[HSE06 + spin-orbit coupling] MgSi2B12 (Pnma), holes: Seebeck coefficient at 900 K and a carrier concentration of 1e+18 cm⁻³ = 732 uV/K, Seebeck coefficient at 900 K and a carrier concentration of 1e+19 cm⁻³ = 534 uV/K, Seebeck coefficient at 900 K and a carrier concentration of 1e+20 cm⁻³ = 336 uV/K, Seebeck coefficient at 900 K and a carrier concentration of 1e+21 cm⁻³ = 142 uV/K
[HSE06 + spin-orbit coupling] LuScO3 (lutetium scandate) (Pnma), conduction electrons: Seebeck coefficient at 900 K and a carrier concentration of 1e+18 cm⁻³ = -845 uV/K, Seebeck coefficient at 900 K and a carrier concentration of 1e+19 cm⁻³ = -647 uV/K, Seebeck coefficient at 900 K and a carrier concentration of 1e+20 cm⁻³ = -449 uV/K, Seebeck coefficient at 900 K and a carrier concentration of 1e+21 cm⁻³ = -256 uV/K
[r2SCAN + spin-orbit coupling] spinel ZnSc2O4, conduction electrons: Seebeck coefficient at 900 K and a carrier concentration of 1e+18 cm⁻³ = -547 uV/K, Seebeck coefficient at 900 K and a carrier concentration of 1e+19 cm⁻³ = -350 uV/K, Seebeck coefficient at 900 K and a carrier concentration of 1e+20 cm⁻³ = -168 uV/K
[r2SCAN + spin-orbit coupling] LaCuW2O8 (P-1), electrons: Seebeck coefficient at 900 K and a carrier concentration of 1e+18 cm⁻³ = -748 uV/K, Seebeck coefficient at 900 K and a carrier concentration of 1e+19 cm⁻³ = -551 uV/K, Seebeck coefficient at 900 K and a carrier concentration of 1e+20 cm⁻³ = -353 uV/K, Seebeck coefficient at 900 K and a carrier concentration of 1e+21 cm⁻³ = -160 uV/K
[HSE06 + spin-orbit coupling] CuInTeS (R3m), holes: Seebeck coefficient at 900 K and a carrier concentration of 1e+18 cm⁻³ = -31 uV/K, Seebeck coefficient at 900 K and a carrier concentration of 1e+19 cm⁻³ = -30 uV/K, Seebeck coefficient at 900 K and a carrier concentration of 1e+20 cm⁻³ = -25 uV/K, Seebeck coefficient at 900 K and a carrier concentration of 1e+21 cm⁻³ = 43 uV/K
[r2SCAN + spin-orbit coupling] SrAuScSe3 (P2_1/m), conduction electrons (remark: The undoped crystal's own electrons and holes change the coefficient by 10 μV/K or more up to 10¹⁹ per cm³ at 300 K, up to 10²⁰ at 600 K and up to 10²⁰ at 900 K, and the second set's often at heavier doping and lower temperature too. Those values hang on the gap, and on giving electrons and holes the same relaxation time. r2SCAN usually makes a gap too narrow. HSE06 gives these bands a gap of 0.50 eV): Seebeck coefficient at 900 K and a carrier concentration of 1e+18 cm⁻³ = -21 uV/K, Seebeck coefficient at 900 K and a carrier concentration of 1e+19 cm⁻³ = -34 uV/K, Seebeck coefficient at 900 K and a carrier concentration of 1e+20 cm⁻³ = -110 uV/K
[r2SCAN + spin-orbit coupling] Sc2O2(SeO3) (P2_1/c), holes (remark: The holes are so heavy that they may hop rather than move in bands, which the calculation assumes): Seebeck coefficient at 900 K and a carrier concentration of 1e+18 cm⁻³ = 836 uV/K, Seebeck coefficient at 900 K and a carrier concentration of 1e+19 cm⁻³ = 638 uV/K, Seebeck coefficient at 900 K and a carrier concentration of 1e+20 cm⁻³ = 440 uV/K, Seebeck coefficient at 900 K and a carrier concentration of 1e+21 cm⁻³ = 245 uV/K
[r2SCAN + spin-orbit coupling] HfFeIrAl (F-43m), conduction electrons (remark: The undoped crystal's own electrons and holes change the coefficient by 10 μV/K or more up to 10¹⁹ per cm³ at 600 K and up to 10²⁰ at 900 K, and the second set's often at heavier doping and lower temperature too. Those values, of which some even have their sign reversed, hang on the gap, and on giving electrons and holes the same relaxation time. HSE06 gives these bands a gap of 1.40 eV): Seebeck coefficient at 900 K and a carrier concentration of 1e+18 cm⁻³ = 41 uV/K, Seebeck coefficient at 900 K and a carrier concentration of 1e+19 cm⁻³ = -48 uV/K, Seebeck coefficient at 900 K and a carrier concentration of 1e+20 cm⁻³ = -360 uV/K, Seebeck coefficient at 900 K and a carrier concentration of 1e+21 cm⁻³ = -224 uV/K
[HSE06 + spin-orbit coupling] cubic perovskite BTO, conduction electrons: Seebeck coefficient at 900 K and a carrier concentration of 1e+18 cm⁻³ = -755 uV/K, Seebeck coefficient at 900 K and a carrier concentration of 1e+19 cm⁻³ = -557 uV/K, Seebeck coefficient at 900 K and a carrier concentration of 1e+20 cm⁻³ = -360 uV/K, Seebeck coefficient at 900 K and a carrier concentration of 1e+21 cm⁻³ = -171 uV/K
[HSE06 + spin-orbit coupling] BaPtF6 (barium hexafluoroplatinate) (R-3m), holes (remark: The holes are so heavy that they may hop rather than move in bands, which the calculation assumes): Seebeck coefficient at 900 K and a carrier concentration of 1e+18 cm⁻³ = 837 uV/K, Seebeck coefficient at 900 K and a carrier concentration of 1e+19 cm⁻³ = 639 uV/K, Seebeck coefficient at 900 K and a carrier concentration of 1e+20 cm⁻³ = 441 uV/K, Seebeck coefficient at 900 K and a carrier concentration of 1e+21 cm⁻³ = 238 uV/K
[HSE06 + spin-orbit coupling] elpasolite Rb2KGaF6 (Fm-3m), holes (remark: The holes are so heavy that they may hop rather than move in bands, which the calculation assumes): Seebeck coefficient at 900 K and a carrier concentration of 1e+18 cm⁻³ = 933 uV/K, Seebeck coefficient at 900 K and a carrier concentration of 1e+19 cm⁻³ = 734 uV/K, Seebeck coefficient at 900 K and a carrier concentration of 1e+20 cm⁻³ = 536 uV/K, Seebeck coefficient at 900 K and a carrier concentration of 1e+21 cm⁻³ = 337 uV/K
[r2SCAN+U + spin-orbit coupling] YCo3O6 (C2/m), holes: Seebeck coefficient at 900 K and a carrier concentration of 1e+18 cm⁻³ = 851 uV/K, Seebeck coefficient at 900 K and a carrier concentration of 1e+19 cm⁻³ = 652 uV/K, Seebeck coefficient at 900 K and a carrier concentration of 1e+20 cm⁻³ = 454 uV/K, Seebeck coefficient at 900 K and a carrier concentration of 1e+21 cm⁻³ = 256 uV/K
[HSE06 + spin-orbit coupling] monoclinic Y2MoO6, conduction electrons (remark: The electrons are so heavy that they may hop rather than move in bands, which the calculation assumes): Seebeck coefficient at 900 K and a carrier concentration of 1e+18 cm⁻³ = -825 uV/K, Seebeck coefficient at 900 K and a carrier concentration of 1e+19 cm⁻³ = -626 uV/K, Seebeck coefficient at 900 K and a carrier concentration of 1e+20 cm⁻³ = -428 uV/K, Seebeck coefficient at 900 K and a carrier concentration of 1e+21 cm⁻³ = -227 uV/K
[HSE06 + spin-orbit coupling] Y3InO6 (R-3), holes: Seebeck coefficient at 900 K and a carrier concentration of 1e+18 cm⁻³ = 830 uV/K, Seebeck coefficient at 900 K and a carrier concentration of 1e+19 cm⁻³ = 631 uV/K, Seebeck coefficient at 900 K and a carrier concentration of 1e+20 cm⁻³ = 433 uV/K, Seebeck coefficient at 900 K and a carrier concentration of 1e+21 cm⁻³ = 235 uV/K
[r2SCAN + spin-orbit coupling] MgHfF6 (Fm-3m), conduction electrons (remark: The electrons are so heavy that they may hop rather than move in bands, which the calculation assumes): Seebeck coefficient at 900 K and a carrier concentration of 1e+18 cm⁻³ = -913 uV/K, Seebeck coefficient at 900 K and a carrier concentration of 1e+19 cm⁻³ = -715 uV/K, Seebeck coefficient at 900 K and a carrier concentration of 1e+20 cm⁻³ = -517 uV/K, Seebeck coefficient at 900 K and a carrier concentration of 1e+21 cm⁻³ = -318 uV/K
[r2SCAN + spin-orbit coupling] K3BAs2 (C2/c), holes: Seebeck coefficient at 900 K and a carrier concentration of 1e+18 cm⁻³ = 711 uV/K, Seebeck coefficient at 900 K and a carrier concentration of 1e+19 cm⁻³ = 513 uV/K, Seebeck coefficient at 900 K and a carrier concentration of 1e+20 cm⁻³ = 319 uV/K, Seebeck coefficient at 900 K and a carrier concentration of 1e+21 cm⁻³ = 147 uV/K
[HSE06 + spin-orbit coupling] RuBi4I2 (I4/m), holes: Seebeck coefficient at 900 K and a carrier concentration of 1e+18 cm⁻³ = -308 uV/K, Seebeck coefficient at 900 K and a carrier concentration of 1e+19 cm⁻³ = 295 uV/K, Seebeck coefficient at 900 K and a carrier concentration of 1e+20 cm⁻³ = 348 uV/K, Seebeck coefficient at 900 K and a carrier concentration of 1e+21 cm⁻³ = 149 uV/K
[r2SCAN + spin-orbit coupling] rock-salt calcium telluride, holes: Seebeck coefficient at 900 K and a carrier concentration of 1e+18 cm⁻³ = 595 uV/K, Seebeck coefficient at 900 K and a carrier concentration of 1e+19 cm⁻³ = 398 uV/K, Seebeck coefficient at 900 K and a carrier concentration of 1e+20 cm⁻³ = 209 uV/K, Seebeck coefficient at 900 K and a carrier concentration of 1e+21 cm⁻³ = 73 uV/K
[r2SCAN + spin-orbit coupling] SiTe (Cmc21), holes (remark: The undoped crystal's own electrons and holes change the coefficient by 10 μV/K or more up to 10¹⁸ per cm³ at 600 K and up to 10¹⁹ at 900 K, and the second set's often at heavier doping and lower temperature too. Those values, of which some even have their sign reversed, hang on the gap, and on giving electrons and holes the same relaxation time. r2SCAN usually makes a gap too narrow. HSE06 gives these bands a gap of 0.91 eV): Seebeck coefficient at 900 K and a carrier concentration of 1e+18 cm⁻³ = -97 uV/K, Seebeck coefficient at 900 K and a carrier concentration of 1e+19 cm⁻³ = 326 uV/K, Seebeck coefficient at 900 K and a carrier concentration of 1e+20 cm⁻³ = 336 uV/K, Seebeck coefficient at 900 K and a carrier concentration of 1e+21 cm⁻³ = 151 uV/K
[HSE06 + spin-orbit coupling] α-beryllium nitride, conduction electrons: Seebeck coefficient at 900 K and a carrier concentration of 1e+18 cm⁻³ = -578 uV/K, Seebeck coefficient at 900 K and a carrier concentration of 1e+19 cm⁻³ = -381 uV/K, Seebeck coefficient at 900 K and a carrier concentration of 1e+20 cm⁻³ = -196 uV/K
[HSE06 + spin-orbit coupling] stillwellite-type calcium borophosphate, holes: Seebeck coefficient at 900 K and a carrier concentration of 1e+18 cm⁻³ = 747 uV/K, Seebeck coefficient at 900 K and a carrier concentration of 1e+19 cm⁻³ = 548 uV/K, Seebeck coefficient at 900 K and a carrier concentration of 1e+20 cm⁻³ = 350 uV/K, Seebeck coefficient at 900 K and a carrier concentration of 1e+21 cm⁻³ = 144 uV/K
[r2SCAN + spin-orbit coupling] BaSbSe2F (P-1), electrons: Seebeck coefficient at 900 K and a carrier concentration of 1e+18 cm⁻³ = -636 uV/K, Seebeck coefficient at 900 K and a carrier concentration of 1e+19 cm⁻³ = -440 uV/K, Seebeck coefficient at 900 K and a carrier concentration of 1e+20 cm⁻³ = -252 uV/K, Seebeck coefficient at 900 K and a carrier concentration of 1e+21 cm⁻³ = -114 uV/K
[HSE06 + spin-orbit coupling] CuI (P-3m1), electrons: Seebeck coefficient at 900 K and a carrier concentration of 1e+18 cm⁻³ = -465 uV/K, Seebeck coefficient at 900 K and a carrier concentration of 1e+19 cm⁻³ = -272 uV/K, Seebeck coefficient at 900 K and a carrier concentration of 1e+20 cm⁻³ = -118 uV/K
[r2SCAN + spin-orbit coupling] baddeleyite-type scandium oxyfluoride, conduction electrons: Seebeck coefficient at 900 K and a carrier concentration of 1e+18 cm⁻³ = -855 uV/K, Seebeck coefficient at 900 K and a carrier concentration of 1e+19 cm⁻³ = -657 uV/K, Seebeck coefficient at 900 K and a carrier concentration of 1e+20 cm⁻³ = -459 uV/K, Seebeck coefficient at 900 K and a carrier concentration of 1e+21 cm⁻³ = -263 uV/K